[HSE06 hybrid DFT] trigonal Pt₂Ni₃Ge₄ [P3m1]: density of states within about 0.2 eV of the Fermi level = 0.346 states/eV per atom
[WC] tetragonal FeCoAl [I4mm], at the lattice parameters of FeCoGa: density of states within about 0.2 eV of the Fermi level = 0.677 states/eV per atom, mean Fermi velocity = 3.334 10⁵ m/s, spin polarisation near the Fermi level = -32.40 %, largest spin moment on one atom = 2.149 μB, magnetocrystalline anisotropy (positive for an easy axis) = 0.078 meV/atom, magnetocrystalline anisotropy per volume (positive for an easy axis) = 1.060 MJ/m³
[DFT (PBEsol)] tetragonal BaVNiP₂ [I4̄m2], -1% equibiaxial strain in (001): density of states within about 0.2 eV of the Fermi level = 0.491 states/eV per atom, spin polarisation near the Fermi level = 48.96 %, largest spin moment on one atom = 0.916 μB, magnetocrystalline anisotropy (positive for an easy axis) = -0.001 meV/atom, magnetocrystalline anisotropy per volume (positive for an easy axis) = -0.010 MJ/m³, orbital moment of the most magnetic element = -0.004 μB
[DFT (PBEsol)] orthorhombic Ta₇W [Cmmm], [100] axis strained uniaxially by +2%: density of states within about 0.2 eV of the Fermi level = 1.183 states/eV per atom, energy relative to the unstrained cell = 3.636 meV/atom, uniaxial stress, positive in tension = 3.355 GPa
[HSE06 hybrid DFT] In2SnN [P63/mmc]: density of states within about 0.2 eV of the Fermi level = 0.378 states/eV per atom
[optB86b-vdW] Ba2NiZn3Si2 [P3m1]: density of states within about 0.2 eV of the Fermi level = 0.457 states/eV per atom
[AM05] hexagonal MgHf₂B₆ [P6/mmm], at the lattice parameters of MgNb₂B₆: density of states within about 0.2 eV of the Fermi level = 0.150 states/eV per atom
[BEEF-vdW] tetragonal Pt₅RuZn₄ [P4/mmm]: density of states within about 0.2 eV of the Fermi level = 0.560 states/eV per atom
[optB88-vdW] monoclinic FeV₂S₆ [C2/m] (remark: doubtful): density of states within about 0.2 eV of the Fermi level = 0.411 states/eV per atom
[MS2] FeTe [P63/mmc]: density of states within about 0.2 eV of the Fermi level = 1.006 states/eV per atom, mean Fermi velocity = 2.954 10⁵ m/s, spin polarisation near the Fermi level = -35.99 %, largest spin moment on one atom = 2.355 μB [measured: FeTe (P4/nmm): ordered moment 2 μB (for Fe)]
[r2SCAN meta-GGA] tetragonal Ti₈Rh [I4/mmm], 12 GPa: density of states within about 0.2 eV of the Fermi level = 1.524 states/eV per atom
[DFT-LDA] monoclinic ordered Ta₀.₂Nb₀.₈Ru [P2/m]: density of states within about 0.2 eV of the Fermi level = 0.687 states/eV per atom
[DFT (PBEsol)] cubic Cs₂HgF₆ [Fm3̄m]: density of states within about 0.2 eV of the Fermi level = 1.101 states/eV per atom
[DFT-LDA] tetragonal Pt₆CdAl [P4/mmm]: density of states within about 0.2 eV of the Fermi level = 0.824 states/eV per atom
[r2SCAN meta-GGA] rhombohedral IrPtGe₂Si₂ [R3̄m], +2.4% equibiaxial strain in (0001): density of states within about 0.2 eV of the Fermi level = 0.222 states/eV per atom, mean in-plane stress, positive in tension = 4.473 GPa
[DFT (PBEsol)] PtNi7 [P-6m2]: density of states within about 0.2 eV of the Fermi level = 1.889 states/eV per atom, spin polarisation near the Fermi level = -79.43 %, largest spin moment on one atom = 0.720 μB
[BLYP] IrPt2CoAl4 [Cmmm]: density of states within about 0.2 eV of the Fermi level = 0.297 states/eV per atom
[HSEsol] C11b Cr₂Al [I4/mmm]: density of states within about 0.2 eV of the Fermi level = 0.457 states/eV per atom, mean Fermi velocity = 5.028 10⁵ m/s
[AM05] tetragonal La₄O₃ [I4/mmm], +0.5% equibiaxial strain in (001): density of states within about 0.2 eV of the Fermi level = 0.697 states/eV per atom
[DFT-LDA] Ca4Se3 [R-3m], +0.5% biaxial strain in the (11-20) plane: density of states within about 0.2 eV of the Fermi level = 0.191 states/eV per atom
[r2SCAN meta-GGA] monoclinic Ta₂Ti₃ [C2/m]: density of states within about 0.2 eV of the Fermi level = 1.802 states/eV per atom
[OFR2] cubic MgHfNi₄ [F4̄3m], -1.2% equibiaxial strain in (001): density of states within about 0.2 eV of the Fermi level = 0.678 states/eV per atom, energy relative to the unstrained cell = 2.999 meV/atom, mean in-plane stress, positive in tension = -3.128 GPa
[DFT-LDA] hexagonal In₂Bi₃Sb [P6̄m2] (remark: doubtful: the k-mesh, or the interpolation on it, may be too coarse): density of states within about 0.2 eV of the Fermi level = 0.542 states/eV per atom
[vdW-DF3-opt1] trigonal SnPtS₃Te [P3m1], uniaxial strain ∥ [112̄0]: +1.6%, transverse dimensions constant: density of states within about 0.2 eV of the Fermi level = 0.246 states/eV per atom
[MS2] trigonal Sc₆N [P3̄1m], at the lattice parameters of Sc₆O: density of states within about 0.2 eV of the Fermi level = 1.567 states/eV per atom
[r2SCAN meta-GGA] tetragonal PtPd₂Tl [P4/mmm]: density of states within about 0.2 eV of the Fermi level = 0.812 states/eV per atom, mean Fermi velocity = 3.590 10⁵ m/s, shear modulus (Hill average) = 39.43 GPa, Young's modulus (Hill average) = 109.6 GPa, elastic constant C11 = 197.3 GPa, elastic constant C12 = 147.0 GPa
[HSE06 hybrid DFT] rhombohedral Zr₆CSn [R3̄]: density of states within about 0.2 eV of the Fermi level = 0.580 states/eV per atom, shear modulus (Hill average) = 59.31 GPa, Young's modulus (Hill average) = 151.6 GPa, elastic constant C11 = 190.1 GPa, elastic constant C12 = 64.50 GPa, elastic constant C13 = 76.95 GPa
[r2SCAN meta-GGA] monoclinic MoNbCN [C2/m]: density of states within about 0.2 eV of the Fermi level = 0.447 states/eV per atom
[HSE06 hybrid DFT] Tm2PdPtBi2 [P-4m2] (remark: doubtful: the average over energy may be far from the value at the Fermi level itself, and can even change the other way): density of states within about 0.2 eV of the Fermi level = 0.102 states/eV per atom
[TM] tetragonal SrCoZnGa₂ [P4/mmm]: density of states within about 0.2 eV of the Fermi level = 0.719 states/eV per atom
[r2SCAN meta-GGA] NiAuCu3In [P3m1]: density of states within about 0.2 eV of the Fermi level = 0.407 states/eV per atom
[DFT-LDA] PbHgTe2 [Amm2], at 4 GPa: density of states within about 0.2 eV of the Fermi level = 0.448 states/eV per atom, mean Fermi velocity = 4.746 10⁵ m/s